{"formula": "monoclinic HfO2", "sg": "No. 14", "case": "O self-interstitial (O_i), charge state +2", "xc": "DFT-r2SCAN", "O Bader charge (one atom, 2.8 Å from the defect center) [e]": -1.34, "mean QTAIM charge q(O) of 2 atoms 3.0 Å from the centre of the defect [e]": -1.35, "mean QTAIM charge q(Hf) of 2 atoms 3.0 Å from the centre of the defect [e]": 2.65, "Hf Bader charge (one atom, 3.1 Å from the defect center) [e]": 2.63, "mean QTAIM charge q(O) of 2 atoms 3.2 Å from the centre of the defect [e]": -1.33, "O Bader charge (one atom, 3.9 Å from the defect center) [e]": -1.33}
{"formula": "clean Si(001)-(2×1) surface, ε_xx = ε_yy = −3.0%", "case": "reaction SiHCl3(g) → SiHCl2* + Cl* (dissociative adsorption; the two halves go to the two atoms of one dimer) at whichever two nearby dimer atoms give the lowest path (bare Si and bare Si), lateral cell area of 2.22 nm²", "xc": "r2SCAN+rVV10", "new Si-Si bond length in the product [Å]": 2.33, "Cl-Si bond length of the newly formed bond in the product [Å]": 2.08}
{"formula": "gaseous CoClBr", "case": "name: bromochlorocobalt", "xc": "ωB97M-V without VV10//ωB97X-D3(BJ)", "electric dipole moment [D]": 0.24}
{"formula": "wurtzite GaN alloyed with Mg and Ta at 33.3% and 16.7% of the cation sites, respectively", "case": "zero stress, one Ga24Mg16Ta8N48 special quasirandom structure (SQS)", "xc": "DFT-r2SCAN", "remark": "not checked against measurements", "piezoelectrically stiffened longitudinal sound velocity along the c axis [km s⁻¹]": 6.21}